| formula | functional | unit-cell parameter a [Å] | lattice parameter c [Å] | expt. |
|---|---|---|---|---|
| minrecordite (ZnCaC₂O₆) | DFT (r2SCAN) | 4.812 | 16.01 | a = 4.818, c = 16.029 Å (minrecordite) |